Calculated properties

According to DFT (r2SCAN), half-Heusler LiInSn has a ρ of 5.28 g cm⁻³, a cohesive energy of the solid of 2.68 eV per atom and a N(E_F) of 0.039 per eV per atom.